Calculated properties

At the PBEsol on HSE06 geometries level, Nb_Si in diamond cubic elemental silicon (charge 0, spin 1/2, about D2d symmetry, nucleus: Si with 4 Si at 2.35 to 2.36 Å, 7.7 Å from the atom with the most spin, mean of 8 alike) shows a Voronoi atomic spin population ρ of 0.001 electrons.